DFT results

- AsO2 [P21]: r2SCAN+D3(BJ) computed band gap 2.85 eV
- SnRaNa₂Se₄ [I4̄2m]: PET-MAD-S 1.6 (machine-learned potential) heat of formation -1.28 eV atom⁻¹
- PtCo [R3̄m]: PET-OMat-S (machine-learned potential) lowest q = 0 optical phonon frequency ν_opt (minus sign if imaginary) 55.74 cm⁻¹
- BaAgAl3 [I4mm]: PBEsol (remark: doubtful) Drude ħω_p (c-axis component) 4.234 eV
- MoGeSi [P4/mmm]: PET-OMat-S (machine-learned potential) heat of formation -0.27 eV atom⁻¹
- InPOS₃ [P1]: HSE06 computed direct gap Eg,dir 3.929 eV
- CdZn5S4Se2 [P3m1], +6.75% shear strain between [0001] and [11-20]: PBEsol ΔE vs. the undeformed cell 7.045 meV/atom, shear stress τ 1.572 GPa
- TiRhCu2 [I4/mmm]: PBEsol average DOS within approximately ±0.2 eV of the Fermi level 0.412 states/eV per atom, ⟨vF⟩ 3.918 10⁵ m/s, isotropic shear modulus μ (Hill approximation) 68.53 GPa, Hill Young's modulus EH 183.9 GPa, C11 262.6 GPa, C12 189.0 GPa
- VB₂ [R3̄m], uniaxially strained by -0.8% along [0001]: PBEsol average DOS within approximately ±0.2 eV of the Fermi level 0.186 states/eV per atom, ΔE vs. the undeformed cell 1.005 meV/atom, uniaxial tensile stress (negative in compression) -4.993 GPa
- PdGa2F6 [Fm-3m]: PBEsol atomic volume 15.0 Å^3/atom
- MgNaRbO₂ [C2/c], +1.5% isotropic strain within the (001) plane: evGW0@r2SCAN computed direct gap Eg,dir 5.248 eV
- Ca₄SeTe₃ [Cmmm]: PBEsol (remark: doubtful) electron effective mass 0.34 m_e